DFT results

crystal & symmetry & system & functional & remark & result \\
\hline
RuO4 & C2/c & -2% biaxial strain in the (100) plane & rev-vdW-DF2 & doubtful & harmonic average of the effective mass of holes over crystal directions 2.554 m0 \\
Na3SiH7 & P4/mbm & - & GGA-PBEsol & - & harmonic average of the effective mass of holes over crystal directions 3.118 m0 \\
Pb$_{4}$SSe$_{4}$Sr & No. 71 & -3% (100) biaxial strain & mBJ & - & harmonic average of the effective mass of holes over crystal directions 0.237 m0 \\
tungsten(VI) oxide & No. 113 & (110) plane strained biaxially by +1.5%, remaining dimensions unchanged & r²SCAN & doubtful & harmonic average of the effective mass of holes over crystal directions 1.694 m0 \\
Cu$_{4}$Al$_{2}$InBS$_{8}$ & C2 & -1% (001) biaxial strain & GGA-PBEsol & - & harmonic average of the effective mass of holes over crystal directions 0.757 m0; strain energy per atom 1.906 meV/atom; average of the two in-plane principal stresses (tension taken as positive) -1.609 GPa \\
C7H5BrSe2 & P21 & - & rVV10 & - & harmonic average of the effective mass of holes over crystal directions 1.714 m0 \\
BaP$_{10}$Si$_{7}$ & No. 1 & -0.8% (001) biaxial strain & GGA-PBEsol & - & harmonic average of the effective mass of holes over crystal directions 0.791 m0; strain energy per atom 1.183 meV/atom; average of the two in-plane principal stresses (tension taken as positive) -1.128 GPa \\
β-tetrathiafulvalene (C$_{6}$H$_{4}$S$_{4}$) & - & 0.5 GPa & r2SCAN+rVV10 & - & harmonic average of the effective mass of holes over crystal directions 2.172 m0 \\
Ba$_{2}$GaIn$_{3}$O$_{8}$ & No. 143 & - & PBEsol+D3 & - & harmonic average of the effective mass of holes over crystal directions 0.999 m0 \\
Pb$_{2}$SSe$_{2}$Sn & No. 164 & - & mBEEF & doubtful & harmonic average of the effective mass of holes over crystal directions 0.108 m0 \\
AlAs$_{6}$GaIn$_{4}$ & No. 8 & - & r2SCAN+D3(BJ) & - & harmonic average of the effective mass of holes over crystal directions 0.083 m0 \\
chalcopyrite-type CuN$_{2}$P & - & uniaxially strained by -2.4% along [001] & mTASK & doubtful & harmonic average of the effective mass of holes over crystal directions 2.390 m0 \\